DFT results

When the net ALD reaction MoF6 (g) + 3/4 Si2H6 (g) → Mo (s) + 3/2 SiF4 (g) + 9/4 H2 (g) is calculated with rev-vdW-DF2 (remark: this method missed its lab check, putting depositions too far uphill), the E_elec(products) − E_elec(reactants) is -6.37 eV, the ΔrG at 200 °C, pi = 1 bar for every gas is -7.41 eV, the ΔrG at 300 °C, pi = 1 bar for every gas is -7.61 eV and the ΔrG at 400 °C, pi = 1 bar for every gas is -7.81 eV.
We ran RPBE//rev-vdW-DF2 on the reaction 15 CuAl2(s) + Al(CH3CH(CH2)CH3)3(g) → 4 Al4C3(s) + 15 CuAl(s) + 27/2 H2(g) (remark: this method missed its lab check, putting depositions too far uphill) and found that its E_elec(products) − E_elec(reactants) is 4.14 eV, its ΔrG at 200 °C, pi = 1 bar for every gas is -4.71 eV, its ΔrG at 300 °C, pi = 1 bar for every gas is -5.93 eV and its ΔrG at 400 °C, pi = 1 bar for every gas is -7.16 eV.
We ran rev-vdW-DF2 on the reaction ScCp2Cl(g) + 4 AlH3(N(CH3)3)(g) → Al3Sc(s) + AlCl(g) + 2 CpH(g) + 4 N(CH3)3(g) + 5 H2(g) (remark: this method missed its lab check, putting depositions too far uphill) and found that its E_elec(products) − E_elec(reactants) is 2.90 eV, its ΔrG at 200 °C, pi = 1 bar for every gas is -1.51 eV, its ΔrG at 300 °C, pi = 1 bar for every gas is -2.38 eV and its ΔrG at 400 °C, pi = 1 bar for every gas is -3.26 eV.
When the reaction 1/2 [RhCl(CO)2]2(g) + HCHO(g) → Rh(s) + 3 CO(g) + 1/2 H2(g) + HCl(g) is calculated with r²SCAN+rVV10//rev-vdW-DF2 (remark: this method missed its lab check, putting depositions too far uphill), the E_elec(products) − E_elec(reactants) is 2.21 eV, the ΔrG at 200 °C, pi = 1 bar for every gas is -0.02 eV, the ΔrG at 300 °C, pi = 1 bar for every gas is -0.43 eV and the ΔrG at 400 °C, pi = 1 bar for every gas is -0.83 eV.
We ran RPBE//rev-vdW-DF2 on TaSi2(s) formation via TaCl5(g) + 9/2 SiH3CH3(g) → TaSi2(s) + 5/2 SiCl2(g) + 27/4 H2(g) + 9/2 CH3(g) (remark: this method missed its lab check, putting depositions too far uphill) and found that its E_elec(products) − E_elec(reactants) is 11.40 eV, its ΔrG at 200 °C, pi = 1 bar for every gas is 5.45 eV, its ΔrG at 300 °C, pi = 1 bar for every gas is 4.39 eV and its ΔrG at 400 °C, pi = 1 bar for every gas is 3.31 eV.
When the reaction 2 Al3Ti(s) + AlH(CH3)2(g) → 2 TiC(s) + 7 Al(s) + 7/2 H2(g) is calculated with optB88-vdW//rev-vdW-DF2 (remark: this method missed its lab check, putting depositions too far uphill), the E_elec(products) − E_elec(reactants) is -0.20 eV, the ΔrG at 200 °C, pi = 1 bar for every gas is -1.85 eV, the ΔrG at 300 °C, pi = 1 bar for every gas is -2.08 eV and the ΔrG at 400 °C, pi = 1 bar for every gas is -2.32 eV.
We ran RPBE//rev-vdW-DF2 on the reaction 3 Rh(C2H4)2Cp(g) + 4 SiH3N(CH3)2(g) → Rh3Si4(s) + 3 CpH(g) + 4 CH3NCH2(g) + 6 C2H4(g) + 13/2 H2(g) (remark: this method missed its lab check, putting depositions too far uphill) and found that its E_elec(products) − E_elec(reactants) is -0.09 eV, its ΔrG at 200 °C, pi = 1 bar for every gas is -9.20 eV, its ΔrG at 300 °C, pi = 1 bar for every gas is -10.89 eV and its ΔrG at 400 °C, pi = 1 bar for every gas is -12.56 eV.
We ran RPBE//rev-vdW-DF2 on the reaction CoCp(CO)2(g) + 4 SiH2I2(g) → CoSi2(s) + CpH(g) + 2 SiI4(g) + 2 CO(g) + 7/2 H2(g) (remark: this method missed its lab check, putting depositions too far uphill) and found that its E_elec(products) − E_elec(reactants) is 0.49 eV, its ΔrG at 200 °C, pi = 1 bar for every gas is -1.35 eV, its ΔrG at 300 °C, pi = 1 bar for every gas is -1.70 eV and its ΔrG at 400 °C, pi = 1 bar for every gas is -2.05 eV.
When the reaction IrF6(g) + (CH3)2NNH2(g) → Ir(s) + 2 HCN(g) + 6 HF(g) is calculated with rev-vdW-DF2 (remark: this method missed its lab check, putting depositions too far uphill), the E_elec(products) − E_elec(reactants) is -2.96 eV, the ΔrG at 200 °C, pi = 1 bar for every gas is -7.56 eV, the ΔrG at 300 °C, pi = 1 bar for every gas is -8.44 eV and the ΔrG at 400 °C, pi = 1 bar for every gas is -9.32 eV.
We ran RPBE//rev-vdW-DF2 on the reaction MoCl5(gas) + 13/8 Si2H6(gas) ⟶ MoSi2(solid) + 5/4 SiCl4(gas) + 39/8 H2(gas) (remark: this method missed its lab check, putting depositions too far uphill) and found that its E_elec(products) − E_elec(reactants) is -4.54 eV, its ΔrG at 200 °C, pi = 1 bar for every gas is -6.13 eV, its ΔrG at 300 °C, pi = 1 bar for every gas is -6.42 eV and its ΔrG at 400 °C, pi = 1 bar for every gas is -6.71 eV.
When the reaction 2 NiCp2(g) + 1/2 Si2Cl6(g) + 7/2 H2(g) → Ni2Si(s) + 4 CpH(g) + 3 HCl(g) is calculated with r²SCAN+rVV10//rev-vdW-DF2 (remark: this method missed its lab check, putting depositions too far uphill), the E_elec(products) − E_elec(reactants) is -0.41 eV, the ΔrG at 200 °C, pi = 1 bar for every gas is -1.11 eV, the ΔrG at 300 °C, pi = 1 bar for every gas is -1.32 eV and the ΔrG at 400 °C, pi = 1 bar for every gas is -1.50 eV.
We ran RPBE//rev-vdW-DF2 on the reaction Mo(s) + MoO2Br2(g) → MoBr2(s) + MoO2(s) (remark: this method missed its lab check, putting depositions too far uphill) and found that its E_elec(products) − E_elec(reactants) is -0.66 eV, its ΔrG at 200 °C, pi = 1 bar for every gas is 0.54 eV, its ΔrG at 300 °C, pi = 1 bar for every gas is 0.78 eV and its ΔrG at 400 °C, pi = 1 bar for every gas is 1.01 eV.
We ran optB88-vdW//rev-vdW-DF2 on the reaction 33/5 Al3Sc(s) + ScCp3(g) → 99/20 Al4C3(s) + 1/20 Sc2C3(s) + 15/2 ScH2(s) (remark: this method missed its lab check, putting depositions too far uphill) and found that its E_elec(products) − E_elec(reactants) is -12.72 eV, its ΔrG at 200 °C, pi = 1 bar for every gas is -12.27 eV, its ΔrG at 300 °C, pi = 1 bar for every gas is -11.81 eV and its ΔrG at 400 °C, pi = 1 bar for every gas is -11.37 eV.
When the reaction 20 Mo(s) + Mo(PF3)6(g) → 6 Mo3P(s) + 3 MoF6(g) is calculated with r²SCAN+rVV10//rev-vdW-DF2 (remark: this method missed its lab check, putting depositions too far uphill), the E_elec(products) − E_elec(reactants) is -1.53 eV, the ΔrG at 200 °C, pi = 1 bar for every gas is -3.32 eV, the ΔrG at 300 °C, pi = 1 bar for every gas is -3.62 eV and the ΔrG at 400 °C, pi = 1 bar for every gas is -3.93 eV.
We ran r²SCAN+rVV10//rev-vdW-DF2 on the reaction NbCl5(gas) + 13/8 Si2H6(gas) ⟶ NbSi2(solid) + 5/4 SiCl4(gas) + 39/8 H2(gas) (remark: this method missed its lab check, putting depositions too far uphill) and found that its E_elec(products) − E_elec(reactants) is -2.66 eV, its ΔrG at 200 °C, pi = 1 bar for every gas is -4.32 eV, its ΔrG at 300 °C, pi = 1 bar for every gas is -4.62 eV and its ΔrG at 400 °C, pi = 1 bar for every gas is -4.93 eV.
When the reaction Cu(P(CH3)3)(acac)(g) + 3/2 [AlI3]2(g) + 7/2 H2(g) → CuAl2(s) + Al(acac)I2(g) + P(CH3)3(g) + 7 HI(g) (acac: acetylacetonate) is calculated with r²SCAN+rVV10//rev-vdW-DF2 (remark: this method missed its lab check, putting depositions too far uphill), the E_elec(products) − E_elec(reactants) is 5.21 eV, the ΔrG at 200 °C, pi = 1 bar for every gas is 2.88 eV, the ΔrG at 300 °C, pi = 1 bar for every gas is 2.46 eV and the ΔrG at 400 °C, pi = 1 bar for every gas is 2.04 eV.